Simulation summary

PBEsol run on AuBiO2(001) surface (space group P21/m), 11.8 Å thick film finished: surface energy γ = 0.23 J/m2
r2SCAN run on NaAcPo2(11-20) surface (space group R-3m), 12.0 Å thick film finished: surface energy γ = 0.56 J/m2
HSE06 run on VIr3(311) surface (space group Pm-3m), 5.7 Å thick film (remark: doubtful: it includes the strain energy of another functional's geometry) finished: surface energy γ = 3.66 J/m2
HSE06 run on Sr2In3Bi2(100) surface (space group C2/m), 11.2 Å thick film (remark: doubtful: it includes the strain energy of another functional's geometry) finished: surface energy γ = 0.36 J/m2
PBEsol run on KCNS (space group Pbcm), (010) surface, 16.4 Å film finished: surface energy γ = 0.18 J/m2
LDA run on La4SbSe2S(110) surface (space group Imma), 6.1 Å thick film (remark: doubtful: it includes the strain energy of another functional's geometry) finished: surface energy γ = 0.65 J/m2
PBEsol run on KIrS2(11-20) surface (space group P-3m1), 3.7 Å thick film finished: surface energy γ = 0.74 J/m2
LDA run on Ta5W6Mo(001) surface (space group Immm), 6.8 Å thick film (remark: doubtful: it includes the strain energy of another functional's geometry) finished: surface energy γ = 3.67 J/m2
r2SCAN run on Pt2Ni5(101) surface (space group I4/mmm), 7.9 Å thick film (remark: doubtful: it includes the strain energy of another functional's geometry) finished: surface energy γ = 2.20 J/m2
HSE06 run on Sc3Pt3CuGe2 (space group P-62m), (10-10) surface, 22.7 Å film (remark: doubtful: it includes the strain energy of another functional's geometry) finished: surface energy γ = 1.85 J/m2
r2SCAN run on Hf2NiGeSi(010) surface (space group C2/m), 3.9 Å thick film finished: surface energy γ = 2.23 J/m2
r2SCAN run on W5Ag2 (space group C2/m), (110) surface, 8.7 Å film finished: surface energy γ = 2.79 J/m2
PET-OMat-S (machine-learned potential) run on W3Ag (space group Immm), (010) surface, 6.6 Å film finished: surface energy γ = 2.38 J/m2
BLYP run on BaIn2Ir4Sn4 (space group I-42m), (100) surface, 10.6 Å film (remark: doubtful: it includes the strain energy of another functional's geometry) finished: surface energy γ = 1.04 J/m2
WC run on Sc3Pd7(100) surface (space group C2/m), 7.0 Å thick film (remark: doubtful: it includes the strain energy of another functional's geometry) finished: surface energy γ = 1.69 J/m2
EAM (force field) run on FePt2Ni (space group I-4m2), (100) surface, 3.7 Å film finished: surface energy γ = 2.69 J/m2
LDA run on InAlSe2 (space group Cc), (010) surface, 4.3 Å film (remark: doubtful: it includes the strain energy of another functional's geometry) finished: surface energy γ = 0.51 J/m2
r2SCAN run on Mg4AgIn5(110) surface (space group P4/mmm), 6.8 Å thick film finished: surface energy γ = 0.64 J/m2
PBEsol+D3 run on Cd5ZnO6 (space group C2/m), (010) surface, 14.7 Å film (remark: doubtful: it includes the strain energy of another functional's geometry) finished: surface energy γ = 1.73 J/m2
HSE06 run on ScV4Ru5 (space group P4/mmm), (110) surface, 6.4 Å film (remark: doubtful: it includes the strain energy of another functional's geometry) finished: surface energy γ = 2.37 J/m2
r²SCAN+SOC run on TiIr5 (space group Cmmm), (100) surface, 7.6 Å film finished: surface energy γ = 3.22 J/m2
PBEsol+D3(BJ) run on In4Bi(010) surface (space group C2/m), 9.4 Å thick film (remark: doubtful: it includes the strain energy of another functional's geometry) finished: surface energy γ = 0.78 J/m2
HSE06 run on Y3Bi2S(10-10) surface (space group P-3m1), 14.6 Å thick film (remark: doubtful: it includes the strain energy of another functional's geometry) finished: surface energy γ = 1.16 J/m2
WC run on beta-MoNi4(101) surface, 11.9 Å thick film (remark: doubtful: it includes the strain energy of another functional's geometry) finished: surface energy γ = 3.05 J/m2